With r2SCAN, we obtain for Fe0.38Co0.27Cr0.07B0.28 glass (remark: a learned potential made the glass) a density of 7.450 g/cm³, a mean coordination of 12.0, a mean bond length of 2.402 Å and a formation energy of 0.00759 eV/atom. With r2SCAN, we obtain for Ca0.68Ti0.2Mg0.12 glass (remark: a learned potential made the glass) a density of 1.844 g/cm³, a mean coordination of 12.2, a mean bond length of 3.660 Å and a formation energy of 0.153 eV/atom. With r²SCAN+rVV10, we obtain for amorphous Sb20Ag15As15Se50 (remark: a learned potential made the glass) a density of 5.583 g/cm³, a Young's modulus of 24.6 GPa, a mean coordination of 3.29, a mean bond length of 2.645 Å and a formation energy of -0.102 eV/atom. Calculations on amorphous Ge0.08Se0.92 with r²SCAN+rVV10 (remark: a learned potential made the glass) yield a density of 4.194 g/cm³, a Young's modulus of 11.9 GPa, a mean coordination of 2.16, a mean bond length of 2.365 Å and a formation energy of 0.0184 eV/atom. With r²SCAN+rVV10, we obtain for amorphous Ge0.47Te0.17Se0.36 (remark: a learned potential made the glass) a density of 5.013 g/cm³, a Young's modulus of 27.7 GPa, a mean coordination of 2.93, a mean bond length of 2.573 Å and a formation energy of -0.0710 eV/atom. Calculations on amorphous Sb36Ag6Se37S21 with r²SCAN+rVV10 (remark: a learned potential made the glass) yield a density of 4.996 g/cm³, a Young's modulus of 19.7 GPa, a mean bond length of 2.609 Å and a formation energy of -0.181 eV/atom. With r²SCAN+rVV10, we obtain for amorphous Ge21Se79 (remark: a learned potential made the glass) a density of 4.176 g/cm³, a Young's modulus of 13.7 GPa, a mean coordination of 2.42, a mean bond length of 2.375 Å and a formation energy of -0.104 eV/atom. Calculations on amorphous aluminum silicon oxynitride (Si/(Al+Si) = 0.46, N/(N+O) = 0.49) with r²SCAN+rVV10 (remark: a learned potential made the glass) yield a density of 2.941 g/cm³, a Young's modulus of 170 GPa, a mean coordination of the cations of 4.10, a mean bond length of 1.780 Å and a formation energy of -2.09 eV/atom.